We ran r2SCAN on ordered Si0.5Ge0.125Sn0.375 (space group Cmm2) ((001) biaxial strain, ε = +3%) and found that its longest Si bond length in the first coordination shell is 2.617 Å and its (001) out-of-plane strain is -2.442 %.